| Formula | Space group | System | Theory | Remark | Result |
|---|---|---|---|---|---|
| cubic gallium phosphide | #216 | Si substituting for P at an undissociated screw dislocation, Burgers vector 1/2⟨110⟩, line along ⟨110⟩, core structure: glide set, reconstructed with a double period, one defect per 15.4 Å of line | HSE06 on r²SCAN geometries | not checked against measurements | lowest-formation-energy charge state in the dislocation core, EF at midgap -1 e; lowest-formation-energy charge state in the bulk crystal, EF at midgap -1 e; +1/-1 charge-state transition energy at the dislocation core, referenced to the bulk valence band edge 0.75 eV; charge transition level ε(0/-1) in the bulk, relative to the VBM 0.14 eV |
| cubic silicon carbide | #216 | Nb_Si at the Si core of the Lomer edge dislocation, Burgers vector 1/2⟨110⟩, line along ⟨110⟩, glide plane (001), core structure: 5/7 ring, one defect per 12.3 Å of line | HSE06 on r²SCAN geometries | not checked against measurements; the crystal between the cell's cores is strongly sheared | lowest-formation-energy charge state in the dislocation core, EF at midgap 1 e; lowest-formation-energy charge state in the bulk crystal, EF at midgap 1 e; +1/0 charge-state transition energy at the dislocation core, referenced to the bulk valence band edge 1.72 eV |